First-principles data

With r²SCAN, we obtain for Hf2CuGe2 (C2/m) a volume of 16.6 Å³ per atom.
Calculations on LaNi2Al3 (Cmcm) with r²SCAN yield a magnetic moment of 0.00 μB per atom.
With r²SCAN, we obtain for Fe7Rh (P-6m2) a magnetic moment of 2.57 μB per atom.
Calculations on ordered Mg0.8Cd0.2Te (P3m1) with r2SCAN+rVV10 yield a magnetic moment of 0.00 μB per atom.
With r²SCAN, we obtain for Ba3O2 (I41md) a bulk modulus of 19 GPa.
Calculations on AgZnInSe3 (C2221) (elements: metals) with r2SCAN+rVV10 yield an energy of the cheapest swap of two unlike atoms of 0.14 eV.
Calculations on Ti4GeN2 (Cmcm) with r²SCAN yield a magnetic moment of 0.00 μB per atom.
With r²SCAN, we obtain for HfNb5C6 (C2/m) a formation energy of -0.72 eV per atom.
Calculations on the (411) facet of CdAs2 (I4122) with r2SCAN+rVV10 yield a surface energy of 0.70 J/m².
Calculations on the (21-30) facet of Hf6PtBi2 (P-62m) with r²SCAN yield a surface energy of 1.55 J/m².
Calculations on Al2Te3 (R-3m) with r2SCAN+D4 yield a shear modulus of 20 GPa and a Young's modulus of 49 GPa.
Calculations on double perovskite Ba2MnMoO6 with r2SCAN (on a learned potential's structures, which DFT didn't relax again where its forces were small, with any size correction from that potential's own relaxations) yield a migration barrier for O by vacancies along the easiest path of 1.18 eV.
With r2SCAN+rVV10, we obtain for the (130) facet of Ge2Te2Se (Cmc21) (remark: perhaps lowered by a distortion) a surface energy of 0.33 J/m².
With r²SCAN, we obtain for the (101) surface of L10 FeNi (P4/mmm) an adsorption energy of whole N2 in r2SCAN of -0.31 eV.
With CCSD(T) on pairs of molecules (with Hartree-Fock, MP2 and D4 for the rest), we obtain for As4Se4 (P21/c) a lattice energy by CCSD(T) of 152.8 kJ/mol.
With r2SCAN+rVV10, we obtain for ordered Cd0.75Zn0.25Se (I-42m) a shear modulus of 17 GPa and a Young's modulus of 47 GPa.